Computed values

Within DD-PBE0 on HSE06 geometries, C incorporated on the O sublattice paired with Nb incorporated on the Zr sublattice in monoclinic ZrO2 (charge -2, spin 1/2, on the O site with 4 Zr at a mean 2.21 Å, about C1 symmetry, nucleus: Nb with 1 C at 2.02 Å and 6 O at 2.10 to 2.33 Å, part of the defect and with the most spin) is found to have a net spin on the atom (in its Voronoi cell) of 0.713 electrons.

An O atom (bonded to 4 Zn; 3.42 Å from the defect) at an O vacancy holding two H (charge 0; as two H on metals; the missing O was bonded to 1 Ga and 3 Zn; nearest metals Ga at 1.8 Å, Zn at 2.0 Å, Zn at 2.7 Å, Zn at 2.8 Å and Zn at 3.1 Å) in amorphous Ga-Zn oxide (Ga:Zn = 1:5) was studied in HSE06 on r2SCAN geometries (remark: such values missed their lab check; a learned potential made the glass), where its quadrupole coupling C_Q of ¹⁷O equals -1.52 MHz.

Ba incorporated on the Mg sublattice in rutile MgF2 was studied in r2SCAN with HSE06 band edges + a polaron self-interaction correction (remark: the host's gap may be too narrow), where its transition level above valence band (+1/0) equals 1.91 eV and its transition level below conduction band (+1/0) equals 7.55 eV.

A C atom (bonded to 2 C and N) of intact adsorbed aniline on pristine β-Ga2O3(010) (coverage 0.73 per nm²) was studied in r2SCAN+rVV10 (remark: the surface is metastable, as it has a lower form), where its shortest bond length C-C equals 1.39 Å, its longest bond length C-C equals 1.40 Å, its bond length C-N equals 1.45 Å and its height above the adsorbate-free surface's top heavy atom equals 2.1 Å.